Calculated properties

Calculations on the reaction Zn-O-H* + AlMe3 → Zn-O-AlMe2* + CH4 (next cycle's ligand exchange; following O-H* + ZnMe2 → O-ZnMe* + CH4 and then O-ZnMe* + H2O → O-Zn(OH)* + CH4; the grafted Zn is bonded to one O and one OH of the surface) on α-cristobalite SiO2(101) with a single-silanol density of 4.9 nm⁻² (1.63 nm² supercell) with HSE06-D3(BJ)//r2SCAN+rVV10 with a CCSD(T) cluster correction (remark: not checked against measurements; includes a rearrangement after desorption) yield a desorption energy of the gaseous byproduct of -0.09 eV.
With r2SCAN+rVV10, we obtain for the etch step *Ga + *AsH2 + HBr(g) → *Ga-Br + AsH3(g) (HBr turning AsH2 into AsH3; once the site has reacted with 2 HBr) on bare (110) surface of GaAs (1.35 nm² surface cell) (remark: not checked against measurements; a better way to the gas may need less) a desorption energy E_des of the volatile product of 1.03 eV.
Calculations on the etch step *AsH2 + *AsH → *As + AsH3(g) (AsH3 forming from AsH2 and a neighbouring AsH; once the site has reacted with 3 HCl) on bare (110) surface of In0.5Ga0.5As (1.46 nm² surface cell) with rev-vdW-DF2//r2SCAN+rVV10 (remark: not checked against measurements; includes a rearrangement after desorption; other bonds change too; the alloy is an ordered stand-in; the product's form varies between like surfaces) yield a desorption energy E_des of the volatile product of -0.25 eV.
Calculations on the reaction NH2* + H* → NH* + H2(g) (elimination from an adsorbed fragment; the group's H leaves with the other site's H) at two bonded surface atoms (Al-NH2 and N-H) on otherwise clean AlN(10-10) (1.23 nm² cell) with r2SCAN+rVV10 (remark: not checked against measurements; other bonds change too; the path's product lies well above the lowest; the surface rearranged as it relaxed) yield a desorption energy E_des (gaseous product) of 0.13 eV.
With HSE06-D3(BJ)//r2SCAN+rVV10, we obtain for the etch step *OH + *OH → *O + H2O(g) (H2O forming from OH and a neighbouring OH; once the site has reacted with 2 HF) on bare surface of noncrystalline Al2O3 (at a site with one O that starts bonded to H at 0.97, Al at 1.86 and Al at 1.87 Å, whose 0.97 Å bond breaks, 1.11 nm² cell) (remark: not checked against measurements; includes a rearrangement after desorption; one patch of a glass that a learned potential made) a desorption energy E_des of the volatile product of 0.45 eV.
With rev-vdW-DF2//r2SCAN+rVV10, we obtain for the etch step *GaCl + *N + HF(g) + HF(g) → *GaCl-F + *N-H + HF(g), where F is shared with Ga and Ga (HF splitting its H-F bond over GaCl and N, with a second HF as the proton's relay) on 3/4-ML Cl-covered GaN(0001) (ML = one Cl per top Ga) (initial d(N–Ga) = 1.93, 1.94, 1.95, 1.98 Å at one N site, 1.05 nm² supercell) (remark: not checked against measurements; a better way to the gas may need less; other bonds change too; the polar slab has an unscreened field; the product isn't quite the equation's) a desorption energy of the product molecule of 0.08 eV.
With rev-vdW-DF2//r2SCAN+rVV10, we obtain for the reaction N-H* + N-B(NH2)2* → (N)2B(NH2)* + NH3 (condensation; following N-H* + BCl3 → N-BCl2* + HCl and then N-BCl2* + NH3 → N-BCl(NH2)* + HCl and then N-BCl(NH2)* + NH3 → N-B(NH2)2* + HCl; the grafted B is bonded to one NH of the surface) on (0001)-oriented beta-Si3N4 with surface concentrations of 6.0 NH2/nm2 and 6.0 NH/nm2 (1.50 nm² supercell) (remark: not checked against measurements; includes a rearrangement after desorption) a desorption energy of the gaseous byproduct of -0.13 eV.
With HSE06-D3(BJ)//r2SCAN+rVV10 with a ωB97M-V cluster correction, we obtain for the etch step (*Si)2(*SiH)Si(NH2) + HF(g) + HF(g) → (*Si)(*SiH)SiF(NH2) + *SiH + HF(g) (HF breaking the Si-Si back bond, with a second HF as the proton's relay) on (NH2 + H)/Si(100)-(2×1) (one pair on each dimer, every NH2 on the same side of the row) (1.18 nm² surface cell) (remark: not checked against measurements; a better way to the gas may need less) a desorption energy E_des of the volatile product of 0.35 eV.
Calculations on the reaction O-Ta(NMe2)4* + H2O → O-Ta(NMe2)3(OH)* + HNMe2 (co-reactant's ligand exchange; following O-H* + Ta(NMe2)5 → O-Ta(NMe2)4* + HNMe2; the grafted Ta is bonded to one O and one OH of the surface) on hydroxylated monoclinic HfO2(-111) with 2.3×10¹⁴ cm⁻² terminal and 2.3×10¹⁴ cm⁻² bridging OH groups (1.31 nm² surface cell) with r2SCAN+rVV10 (remark: not checked against measurements; includes a rearrangement after desorption) yield a desorption energy E_des (gaseous product) of -0.78 eV.